Simulation summary

| formula | symmetry | method | result |
|---|---|---|---|
| CuTiF6 (copper titanium fluoride) | P-1, #2 | r2SCAN+U | electrons per atom (filled shells, Cu 3d) 9.0; band centre from the valence band top (filled shells, Cu 3d) -2.71 eV; electrons per atom (filled shells, Ti 3d) 1.7; band centre from the valence band top (filled shells, Ti 3d) -3.87 eV; electrons per atom (filled shells, F 2p) 5.6; band centre from the valence band top (filled shells, F 2p) -2.86 eV |
| Tb3WO6(BO3) | P63, #173 | r²SCAN | electrons per atom (filled shells, Tb 5d) 1.1; band centre from the valence band top (filled shells, Tb 5d) -2.67 eV; electrons per atom (filled shells, W 5d) 3.0; band centre from the valence band top (filled shells, W 5d) -4.07 eV; electrons per atom (filled shells, B 2p) 1.0; band centre from the valence band top (filled shells, B 2p) -4.31 eV |
| Ba2Sr3Al5Sn intermetallic | P-6m2, #187 | r²SCAN | electrons per atom (filled shells, Ba 5p) 6.0; band centre from the Fermi level (filled shells, Ba 5p) -14.33 eV; electrons per atom (filled shells, Al 3p) 2.6; band centre from the Fermi level (filled shells, Al 3p) -2.28 eV; electrons per atom (filled shells, Sn 5s) 1.7; band centre from the Fermi level (filled shells, Sn 5s) -6.57 eV |
| BaSrSi (barium strontium silicide) | Pnma, #62 | r²SCAN | electrons per atom (filled shells, Ba 5p) 6.0; band centre from the valence band top (filled shells, Ba 5p) -13.55 eV; electrons per atom (filled shells, Si 3p) 4.3; band centre from the valence band top (filled shells, Si 3p) -0.76 eV |